Within G0W0@ωB97X-D3(BJ)//ωB97X-D3(BJ), gaseous InMe2(NMe3) (name: dimethyl(trimethylamine)indium) (remark: not checked against measurements) is found to have a binding energy of occupied level 7, counted from the highest, with levels of like energy grouped of 12.2 eV, a binding energy of occupied level 8, counted from the highest, with levels of like energy grouped of 13.0 eV, a binding energy of occupied level 9, counted from the highest, with levels of like energy grouped of 13.2 eV, a binding energy of occupied level 10, counted from the highest, with levels of like energy grouped of 13.7 eV, a binding energy of occupied level 11, counted from the highest, with levels of like energy grouped of 14.0 eV and a binding energy of occupied level 12, counted from the highest, with levels of like energy grouped of 14.8 eV. Within G0W0@ωB97X-D3(BJ)//ωB97X-D3(BJ), gaseous Al(SiMe3)Cl (name: chloro(trimethylsilyl)aluminium) (remark: not checked against measurements) is found to have a binding energy of occupied level 7, counted from the highest, with levels of like energy grouped of 13.8 eV, a binding energy of occupied level 8, counted from the highest, with levels of like energy grouped of 13.9 eV, a binding energy of occupied level 9, counted from the highest, with levels of like energy grouped of 14.0 eV, a binding energy of occupied level 10, counted from the highest, with levels of like energy grouped of 14.6 eV, a binding energy of occupied level 11, counted from the highest, with levels of like energy grouped of 14.8 eV and a binding energy of occupied level 12, counted from the highest, with levels of like energy grouped of 15.9 eV. Within G0W0@ωB97X-D3(BJ)//ωB97X-D3(BJ), gaseous TeOCl (name: chlorooxotellurium) (remark: not checked against measurements) is found to have a binding energy of occupied level 7, counted from the highest, with levels of like energy grouped of 12.7 eV, a binding energy of occupied level 8, counted from the highest, with levels of like energy grouped of 13.4 eV, a binding energy of occupied level 9, counted from the highest, with levels of like energy grouped of 14.2 eV, a binding energy of occupied level 10, counted from the highest, with levels of like energy grouped of 19.2 eV, a binding energy of occupied level 11, counted from the highest, with levels of like energy grouped of 20.0 eV and a binding energy of occupied level 12, counted from the highest, with levels of like energy grouped of 25.6 eV. gaseous Y(OH)(OiPr)2 (name: hydroxodiisopropoxoyttrium) was studied in G0W0@ωB97X-D3(BJ)//ωB97X-D3(BJ) (remark: not checked against measurements), where its binding energy of occupied level 7, counted from the highest, with levels of like energy grouped equals 14.5 eV, its binding energy of occupied level 8, counted from the highest, with levels of like energy grouped equals 15.0 eV, its binding energy of occupied level 9, counted from the highest, with levels of like energy grouped equals 15.0 eV, its binding energy of occupied level 10, counted from the highest, with levels of like energy grouped equals 15.4 eV, its binding energy of occupied level 11, counted from the highest, with levels of like energy grouped equals 15.8 eV and its binding energy of occupied level 12, counted from the highest, with levels of like energy grouped equals 18.8 eV.